DFT results

Q: What does r2SCAN+rVV10 give for sodium holmium plutonium telluride (Na2HoPuTe4) (P2/m, no. 10)?
A: The formation energy is -1.46 eV/atom.

Task: estimate the r2SCAN+rVV10 result for intermetallic MgIn2Bi2 (Cm, no. 8).
Answer: computed E_g 0.00 eV

Q: What does HSE06 give for CsPaOSe2 (P21/m)?
A: The computed E_g is 3.08 eV.

Q: What does r2SCAN+U give for sodium nickel neptunium oxide (Na2NiNpO6) (I4/mmm, no. 139)?
A: The computed direct gap E_g^dir is 0.73 eV and the computed SOC-corrected band gap is 0.32 eV.

Q: What does HSE06 give for calcium copper fluoride (CaCu2F11) (I4/mcm, no. 140)?
A: The maximum magnitude of the atomic-sphere moment μ(F) is 0.50 μ_B and the maximum magnitude of the atomic-sphere moment μ(Cu) is 0.29 μ_B.

Task: estimate the r2SCAN+rVV10 result for VTe3 (Cmcm).
Answer: bulk modulus 40 GPa

Task: estimate the r2SCAN+rVV10 result for bismuth tin selenide (BiSnSe3) (P2_1/m, no. 11).
Answer: selenium 4p occupation number per atom 4.5 and mean energy of the filled selenium 4p states measured from the Fermi level -3.04 eV

Q: What does r2SCAN give for intermetallic ZrRhGa (P-62m, no. 189)?
A: The zirconium 4d occupation number per atom is 2.9, the mean energy of the filled zirconium 4d states measured from the Fermi level is -2.52 eV, the rhodium 4d occupation number per atom is 8.3, the mean energy of the filled rhodium 4d states measured from the Fermi level is -2.97 eV, the gallium 4s occupation number per atom is 1.1 and the mean energy of the filled gallium 4s states measured from the Fermi level is -6.94 eV.

Task: estimate the r2SCAN+rVV10 result for Cs2Gd7SiCl18 (R-3, no. 148).
Answer: convex hull distance ΔE_hull 12 meV atom⁻¹, atomization energy per atom 4.62 eV/atom and density ρ 4.16 g/cm³

Task: estimate the r2SCAN+rVV10 result for Ag2SiTe2Se (Cmc21).
Answer: EFG V_zz (Ag) -3.70 ×10²¹ V/m², EFG asymmetry (Ag) 0.73, EFG V_zz (Si) -3.31 ×10²¹ V/m², EFG asymmetry (Si) 0.79, EFG V_zz (Te) 44.0 ×10²¹ V/m² and EFG asymmetry (Te) 0.07

Task: estimate the r2SCAN result for scandium niobium boride (ScNbB4) (Immm, no. 71).
Answer: stiffness coefficient c11 614 GPa, stiffness coefficient c12 50.6 GPa, stiffness coefficient c13 121 GPa, stiffness coefficient c22 632 GPa, stiffness coefficient c23 111 GPa and stiffness coefficient c33 441 GPa

Task: estimate the HSE06 result for lithium terbium dysprosium sulfide (Li3TbDy2S6) (C2/m, no. 12) (remark: 4f levels left out).
Answer: computed E_g 2.82 eV

Task: estimate the r2SCAN shifted to the HSE06 gap result for thallium zinc scandium fluoride (TlZnScF6) (Imma, no. 74).
Answer: n(0) 1.55, electronic dielectric constant 2.39, index of refraction n for 589 nm light 1.56, long-wavelength birefringence 0.006, Δn at 589 nm 0.005 and Abbe coefficient 53

Q: What does r2SCAN give for intermetallic NiSn2 (P-1, no. 2)?
A: The hyperbolic bandwidth is 0.00 eV and the average imaginary part of the interband relative permittivity (800–2500 nm) is 49.

Task: estimate the r2SCAN result for Ag5AtF4 (C2/m, no. 12).
Answer: DOS at E_F with SOC 0.003 per eV per atom

Q: What does r2SCAN give for rubidium yttrium actinium oxide (Rb4YAc3O8) (R-3m, no. 166)?
A: The convex hull distance ΔE_hull is 28 meV atom⁻¹, the atomization energy per atom is 5.30 eV/atom, the density ρ is 6.34 g/cm³ and the formation energy with SOC is -2.771 eV/atom.